First-principles data

RbPb4(AsO4)3 (space group P6_3) by r2SCAN+rVV10 => magnetic moment 0.0 Bohr magnetons per atom